Simulation summary

## KAgTe (P4/nmm), (100) surface, 9.4 Å film
PBE+D3(BJ) results
remark: doubtful: it includes the strain energy of another functional's geometry
surface energy σ: 0.48 J m-2